According to r²SCAN, the rock-salt TaC(001) / bcc Mo(110) junction (stacking from bottom to top, 5:7 coincidence cell, strain ≤ 0.6%, close-packed rows rotated by 9° from one crystal to the next) (remark: an idealized interface) has an area-normalized net Bader charge of the bottom TaC slab of -2.0 e/nm² and a net Bader charge of the upper Mo normalised to interface area of 2.0 e/nm².
At the LAK ΔSCF on r²SCAN geometries level, a Ga atom (neighbours O at 1.77, 1.78 and 1.79 Å; nearest metal Zn at 3.07 Å; 2.04 Å from the defect) at an O vacancy (charge +2; the missing O was bonded to 1 Ga and 2 Zn; nearest metals Zn at 2.0 Å, Ga at 2.0 Å, Zn at 2.5 Å, Zn at 3.2 Å and Ga at 3.2 Å) in amorphous Ga-Zn oxide (Ga:Zn = 1:5) (remark: not checked against measurements; a learned potential made the glass; without the cell's charged background, about 0.2 eV higher per unit of positive charge) shows an EB(Ga 2p) − ⟨EB(Ga 2p, defect-free film)⟩ of 1.19 eV.
At the r²SCAN-D4//ωB97X-D3(BJ) level, dissociative ionization of gaseous NiClBr into NiBr + Cl⁺ + 2 e⁻ by electron impact (remark: not checked against measurements) shows a 0 K thermochemical limit for the reaction of 17.25 eV.
According to optB86b-vdW on r²SCAN geometries, interstitial Li diffusion in MoSi2 [I4/mmm] (remark: not checked against measurements; may not be converged with the cell's size) has a dissolution energy of Li at the rate-limiting saddle point (reference: bulk lithium) of 5.08 eV.
At the rev-vdW-DF2//r²SCAN+rVV10 level, the reaction SiH2I2 → SiH2I* + I* on pristine TiN(100) (in-plane cell area 1.16 nm²) (remark: not checked against measurements) shows a ΔE, separated reactants → adsorbed products of -2.09 eV.
According to r²SCAN with a full core hole, an O atom (neighbours Ga at 1.86 Å (which has 4 O), In at 2.13 Å (5 O), In at 2.23 Å (5 O), In at 2.31 Å (6 O); 2.62 Å from the defect) at an O vacancy (charge +2; the missing O was bonded to 1 In and 2 Ga; nearest metals Ga at 2.0 Å, In at 2.4 Å, Ga at 2.6 Å, Zn at 2.6 Å and In at 3.2 Å) in amorphous phase of In-Ga-Zn-O with 1:2:1 cation stoichiometry (convolved with a 1 eV broadening function, energies calibrated on the observed peak of ZnO) (remark: such values missed their lab check; a learned potential made the glass; includes a lasting rearrangement of the glass) has an O K-edge XANES onset energy at σ = 0.25 Mb of 531.82 eV, an intensity-weighted mean energy of the O K-edge absorption (528–548 eV) of 538.99 eV, an energy of the 1st of 2 peaks in the oxygen K-edge X-ray absorption spectrum of 533.0 eV and an O K-edge XAS peak position (peak 2 of 2) of 540.9 eV.
At the transition-state theory on optB88-vdW//r²SCAN+rVV10 level, the reaction Ru(PhEt)(Et-chd) → Ru(PhEt)* + Et-chd (Ru(PhEt)(Et-chd) = (1-ethyl-1,4-cyclohexadiene)(ethylbenzene)ruthenium) at a full inhibitor layer of acetic acid (bound by AcOH + NH2* → C2H3O2* + NH3; 4.3 per nm²) on amorphous Si3N4 with 4.3 NH2 and 4.3 NH per nm² (1.16 nm² cell, gas at 10 Pa) (remark: not checked against measurements; crowded by its periodic images; from a constrained structure, not a true saddle; its edge-sharing tetrahedra may be unusually reactive; one patch of a glass that a learned potential made; the products lie above the transition state; the slab has a lower form; with estimated vibrations) shows a log10(k/s⁻¹) from the adsorbed state at 250 °C of -10.5.
According to PW6B95-D3(BJ)//ωB97X-D3(BJ), the homogeneous gas reaction in which Ni(CO)3 oxidatively adds SiH2Cl2 to afford Ni(SiH2Cl)Cl(CO)3 (remark: the same calculation in ωB97M-V missed its lab check on activation energies) has an activation enthalpy at 298 K relative to the separated reactants on the singlet surface of 104.7 kJ mol⁻¹.
According to r²SCAN, an O atom (bonded to 2 Ga and 1 Zn; 2.86 Å from the defect) at an O vacancy holding one H (charge -1; as H on metal; the missing O was bonded to 1 In, 1 Ga and 1 Zn; nearest metals In at 2.0 Å, Zn at 2.0 Å, Ga at 2.0 Å, Ga at 3.0 Å and Zn at 3.7 Å) in amorphous InGaZnO4 with a low mass density of 4.75 g cm⁻³ (remark: not checked against measurements; a learned potential made the glass; it may ionize in a larger cell; metals trap two of the electrons, and in HSE06 such forms are almost never as stable as charge +1; without the cell's charged background, about 0.2 eV higher per unit of positive charge; with the core hole its sign may differ) has an initial-state chemical shift of the O 1s binding energy from its mean in the defect-free film of 0.43 eV and an initial-state chemical shift of the O 1s XPS binding energy from the same atom's defect-free value of -0.03 eV.
At the r²SCAN+rVV10 level, a 4-atom Cu cluster on hydroxylated monoclinic HfO2(-111), with 2.3 terminal OH and 2.3 bridging OH per nm² (most stable 3D or vertical isomer) shows a d_min(Cu-Cu) in the cluster of 2.18 Å, a minimum distance to surface O atoms of 1.88 Å, a cluster net charge from Bader analysis of 0.14 e, a cluster net spin magnetic moment from Hirshfeld analysis of 0.0 μB and a cluster/support interaction energy with the isolated cluster kept at its adsorbed geometry (positive for attraction) of 3.41 eV.
According to r²SCAN with half a core hole, an O atom (neighbours In at 2.12 Å (which has 5 O), In at 2.16 Å (6 O), In at 2.25 Å (6 O), In at 2.37 Å (6 O)) in amorphous phase of In-Ga-Zn-O with 4:2:3 cation stoichiometry (pristine, quenched model 1, 1 eV broadening, energies calibrated against the measured ZnO peak) (remark: such values missed their lab check; a learned potential made the glass) has an O K-edge XANES onset energy at σ = 0.25 Mb of 531.27 eV, an intensity-weighted mean energy of the O K-edge absorption (528–548 eV) of 538.40 eV, an energy of the 1st of 2 peaks in the oxygen K-edge X-ray absorption spectrum of 532.8 eV and an O K-edge XAS peak position (peak 2 of 2) of 539.8 eV.
According to r²SCAN on r²SCAN+rVV10 geometries, an isolated slab with 5 metal-atom layers built from bulk ferroelectric Pca21 Hf0.5Zr0.5O2 in the (111) orientation (Ps along c, interleaved Hf and Zr atomic layers, double-sided H2O adsorption, 1 per side per 45 Å² cell) (remark: the same calculation in r2SCAN+rVV10 missed its lab check; includes the effect of the field from its faces' net charge) has a total-energy change on adsorption per H2O added to the pristine slab (negative if stabilizing) of -1.585 eV.
According to optB88-vdW//r²SCAN+rVV10, an inhibitor layer of aniline (bound by aniline + OH* → C6H6N* + H2O) on amorphous RuO2 film on Ru(0001) bearing 3.8 OH/nm² (model of the native oxide on Ru) (in-plane cell area 1.57 nm²) (remark: r2SCAN+rVV10 missed its lab check on layers' densities and losses; its electronic state is in doubt; one patch of a glass that a learned potential made; sensitive to the site) has a reaction energy per newly adsorbed molecule as the surface density rises from 0 to 0.6 molecules/nm² of -0.82 eV, a reaction energy per newly adsorbed molecule as the surface density rises from 0.6 to 1.3 molecules/nm² of -0.93 eV, a reaction energy per newly adsorbed molecule as the surface density rises from 1.3 to 1.9 molecules/nm² of -0.85 eV, a reaction energy per newly adsorbed molecule as the surface density rises from 1.9 to 2.5 molecules/nm² of -0.47 eV, a reaction energy per newly adsorbed molecule as the surface density rises from 2.5 to 3.2 molecules/nm² of -0.81 eV and a reaction energy per newly adsorbed molecule as the surface density rises from 3.2 to 3.8 molecules/nm² of -0.51 eV.
At the detailed balance with unit sticking on r²SCAN+rVV10//rev-vdW-DF2 level, the CH2CHCCH/Mo(111) adsorption system (remark: the same calculation in rev-vdW-DF2 missed its lab check on binding energies) shows a desorption rate constant at 200 °C, log10(k/s⁻¹) of -29.4, a desorption rate constant at 300 °C, log10(k/s⁻¹) of -21.0 and a desorption rate constant at 400 °C, log10(k/s⁻¹) of -15.0.
According to r²SCAN+rVV10, SrTiO3 (perovskite, 4 f.u. cell, 1 La in place of Sr, 1 Al in place of Ti) (lowest-energy configuration found, (001) film under +3% biaxial strain, space group P1) (remark: not checked against measurements; for one orientation of the dopants) has a La effective coordination number of 10.4, a maximum displacement of lanthanum atoms from their ideal sites of 0.16 Å, an average Ti bond length of 1.951 Å, a shortest bond distance involving titanium of 1.874 Å, a Ti effective coordination number of 5.6 and a maximum displacement of titanium atoms from their ideal sites of 0.14 Å.
According to PBEsol on rescaled r²SCAN geometries, a free-standing (110) slab, 0.42 nm thick, of RuAl [Pm-3m] ([1-10] transport, 2 ML slab, 300 K) (remark: not checked against measurements) has a ballistic Landauer conductance per unit width at μ − EF = -0.2 eV of 5.96 G₀/nm, a ballistic Landauer conductance per unit width at μ − EF = -0.1 eV of 6.49 G₀/nm, a ballistic Landauer conductance per unit width at μ − EF = +0.1 eV of 4.98 G₀/nm and a ballistic Landauer conductance per unit width at μ − EF = +0.2 eV of 4.54 G₀/nm.
At the HSE06 on r²SCAN+rVV10 geometries level, wurtzite AlN with 8.33% Zn and 8.33% Si on the cation sublattice ((0001)-oriented film at +1% epitaxial strain, biaxial, one Al40Zn4Si4N48 special quasirandom structure, uniform switching through the hexagonal layered (h-BN-type) phase) (remark: not checked against measurements) shows a polarization switching barrier of 382.6 meV per formula unit.
At the HSE06-D3(BJ)//r²SCAN+rVV10 level, B2H6 adsorbed on bare Si0.5Ge0.5(100) slab whose surface dimers are buckled with p(2×2) periodicity (in-plane cell area 1.22 nm²) (remark: not checked against measurements; one random arrangement of the alloy) shows an energy of molecular adsorption, with negative values meaning bound of -0.49 eV.
According to a collision-limit estimate on ωB97M-V//PBE0-D3(BJ), the gas-phase reaction ZnCl(NEt2) → ZnCl + NEt2 (remark: not checked against measurements; unsure, as CCSD(T) disagrees) has a log10 of an upper bound on the high-pressure rate constant in s⁻¹ at 200 °C of -13.0, a log10 of an upper bound on the high-pressure rate constant in s⁻¹ at 300 °C of -7.5 and a log10 of an upper bound on the high-pressure rate constant in s⁻¹ at 400 °C of -3.6.
At the ωB97M-V//ωB97X-D3(BJ) level, gaseous SCl (name: sulfur monochloride) shows a S 3p character of the excess-electron orbital in the relaxed anion of 87 %, a Cl 3p character of the excess-electron orbital in the relaxed anion of 12 % and a root-mean-square orbital radius r_rms of the excess electron (relaxed anion) of 1.5 Å.
At the r²SCAN with half a core hole level, an O atom (neighbours Zn at 1.95 Å (which has 4 O), Zn at 1.97 Å (5 O), Zn at 2.16 Å (5 O), In at 2.17 Å (6 O)) in indium zinc oxide (amorphous, 1 In per 1 Zn) (pristine, quenched model 3, 1 eV broadening, energies calibrated against the measured ZnO peak) (remark: such values missed their lab check; a learned potential made the glass) shows an O K-edge XANES onset energy at σ = 0.25 Mb of 531.16 eV, an intensity-weighted mean energy of the O K-edge absorption (528–548 eV) of 538.71 eV, an energy of the 1st of 3 peaks in the oxygen K-edge X-ray absorption spectrum of 534.5 eV, an O K-edge XAS peak position (peak 2 of 3) of 537.9 eV and a photon energy at the 3rd of 3 O K-edge absorption maxima of 541.1 eV.
According to HSE, an Y_Ti center in anatase TiO2 (charge +1, spin 1, about D2d symmetry, nucleus: O with 2 Ti at 2.13 to 2.14 Å and 1 Y at 2.33 Å, with the most spin, mean of 2 alike) (remark: a lower, rearranged state exists) has a ¹⁷O A-tensor eigenvalue of smallest magnitude of 40.5 MHz, a ¹⁷O HFC principal value Aii (second largest in magnitude) of 41.7 MHz, a principal component of A(¹⁷O) with the largest absolute value of -155 MHz and a core correction A1c to the ¹⁷O Fermi-contact hyperfine coupling of 56.0 MHz.
At the r²SCAN ΔSCF level, a Zn atom (neighbours O at 1.92, 1.98 and 2.02 Å; H at 1.60 Å; nearest metal In at 2.85 Å; 1.6 Å from the defect) at interstitial H (charge -1; as H on metal; nearest metals Zn at 1.6 Å, In at 2.3 Å, In at 2.5 Å, Zn at 2.8 Å and In at 3.1 Å) in indium zinc oxide (amorphous, 1 In per 2 Zn) (remark: not checked against measurements; a learned potential made the glass; the structure isn't a minimum in HSE06; usually not the lowest form at this charge; includes a lasting rearrangement of the glass; without the cell's charged background, about 0.2 eV higher per unit of positive charge) shows an EB(Zn 2p) − ⟨EB(Zn 2p, defect-free film)⟩ of 0.29 eV.
At the r²SCAN+rVV10 level, a single C adatom on monolayer WSe2 (remark: the adatom is metastable, as it's lower once it enters or rearranges the surface) shows a shortest distance to an W atom at the most stable adsorption site of 2.07 Å, a height above the topmost atom of the clean surface at the most stable adsorption site of -1.66 Å, a Bader charge q in the most favorable site of -0.85 e and a Hirshfeld spin moment (absolute value) of the adsorbed atom at its global-minimum adsorption site of 0.00 μB.